Simulation summary

Calculations on IrCr in Cmmm, #65 with r²SCAN yield a Vzz(Ir) of 8.02 ×10²¹ V/m² and an Ir-site field-gradient asymmetry parameter of 0.59. Calculations on Rb6OBr3 in R-3c with r2SCAN+rVV10 yield an electron population outside the atomic regions per formula unit of 0.42. Calculations on Zn₃Ir₂Mg in Cmmm, #65 with r²SCAN yield an Ir quadrupolar coupling constant CQ (absolute value) of 186 MHz and a highest NQR transition frequency for Ir of 95.1 MHz. With r2SCAN with spin–orbit coupling, we obtain for KFeS2 in C2/c a MAE density of 0.050 MJ/m³. With r²SCAN, we obtain for amorphous W₆₁Si₁₇Zr₁₃Ti₉ (remark: a learned potential made the glass; the density missed its lab check) a mean coordination by solid-angle shells of 12.383 and a mean bond length by solid-angle shells of 2.91 Å. With r²SCAN, we obtain for iridium-193 Mössbauer spectra of In₃IrLa₃Si₂ in P6̄2m, #189 a Mössbauer quadrupole splitting of iridium of 1.27 mm/s, a Vzz(Ir) of 8.26 ×10²¹ V/m² and an Ir-site field-gradient asymmetry parameter of 0.00. Calculations on Ba2Mn(PO4)2 in P21/c (at 300 K) with r2SCAN+U yield a median heat-carrier MFP of 7.7 nm and a median lifetime of heat-carrying phonons of 4.1 ps. Calculations on Nb₂Ba₄TeO₁₂ in R3m, #160 with r²SCAN yield a 1D u_rms(Ba) at 0 K of 0.036 Å, a 1D u_rms(Nb) at 0 K of 0.032 Å, a 1D u_rms(Te) at 0 K of 0.028 Å and a 1D u_rms(O) at 0 K of 0.060 Å. Calculations on Mg on Nb's site in MgNb2O6 in Pbcn (in the growth that favours it most) with r2SCAN with HSE06 band edges (remark: further charges may be stable) yield an energy of defect formation with the Fermi level at the gap centre of 2.59 eV. With r²SCAN, we obtain for La₃Ca₂N₄ in C2/m, #12 a ΔEf of -1.30 eV/atom. Calculations on RbTeF6 in R-3m with r2SCAN shifted to the HSE06 gap yield a n⊥c (λ = 589 nm) of 1.37 and a refractive index along the c axis at 589 nm of 1.26. With r²SCAN, we obtain for CoPt₃ deposited on GaN (0001̄) an areal energy density of the interface of 0.80 J m⁻². Calculations on IrBiS₂ in R3̄m, #166 with r²SCAN yield an Ir quadrupolar coupling constant CQ (absolute value) of 274 MHz, a highest NQR transition frequency for Ir of 137 MHz, a Vzz(S) of 0.29 ×10²¹ V/m², a S quadrupolar coupling constant CQ (absolute value) of 0.493 MHz and a highest NQR transition frequency for S of 0.247 MHz. Calculations on electron transport in Cu₂Te₂Se₅ in C2/m, #12 with r2SCAN with spin–orbit coupling (remark: The undoped crystal's own electrons and holes change the coefficient by 10 μV/K or more up to 10²⁰ per cm³ at 300 K, up to 10²¹ at 600 K and up to 10²¹ at 900 K, and the second set's often at heavier doping and lower temperature too. Those values, of which some even have their sign reversed, hang on the overlap, and on giving electrons and holes the same relaxation time. r2SCAN can close a real gap) yield a thermopower S with 1e+18 carriers/cm³ at 600 K of 13 μV/K, a thermopower S with 1e+19 carriers/cm³ at 600 K of 12 μV/K and a thermopower S with 1e+20 carriers/cm³ at 600 K of 3 μV/K. With r²SCAN, we obtain for Sn₃Pd₂IrSc₃ in P6̄2m, #189 an Ir quadrupolar coupling constant CQ (absolute value) of 522 MHz and a highest NQR transition frequency for Ir of 261 MHz. Calculations on a Sb (0001)/PbWO₄ (101) stack with r2SCAN+rVV10 yield an interfacial spacing d of 2.90 Å. Calculations on amorphous Sb₁₇Te₅₁Se₃₂ with r²SCAN yield a total dielectric constant (electronic + ionic) of 34.221. Calculations on UCsS₂ in R3̄m, #166 with r2SCAN+rVV10 yield a theoretical total gap width in the non-metallic spin channel of 3.03 eV. Calculations on dichromium carbide in Pbcn, #60 with r2SCAN with spin–orbit coupling yield a MAE density of 0.089 MJ/m³ and a magnetic anisotropy energy (MAE) of 0.0088 meV per magnetic atom. Calculations on La₃Ge₂ in P4/mbm, #127 with r²SCAN yield a Drude plasma energy ħΩ_p of 1.54 eV, an rms Fermi velocity ⟨v_F²⟩^(1/2) of 2.30 ×10⁵ m/s, a figure of merit ρ0λ of 52.6 ×10⁻¹⁶ Ω m², a min. plasma freq. of 1.53 eV, a max. plasma freq. of 1.56 eV and a ρ × λ (best axis) of 49.2 ×10⁻¹⁶ Ω m². Calculations on Ir₃Mg₃Si₈ in F4̄3m, #216 with r²SCAN yield a first (lowest) plasmon energy of 19.46 eV. Calculations on manganese aluminum in Pnma, #62 with r2SCAN with spin–orbit coupling yield a m_orb(Mn) for M ∥ b of 0.016 μB and an orbital moment of Mn for a-axis magnetisation of 0.014 μB. With r²SCAN, we obtain for BaLa2Ir in R3m a bulk resistivity times mean free path along the axis where the product is largest of 92.6 ×10⁻¹⁶ Ω m². With r²SCAN, we obtain for OsAlBiO₆ in P312, #149 a Vzz(Os) of -9.18 ×10²¹ V/m², an Os-site field-gradient asymmetry parameter of 0.72, an Os quadrupolar coupling constant CQ (absolute value) of 191 MHz and a highest NQR transition frequency for Os of 103 MHz.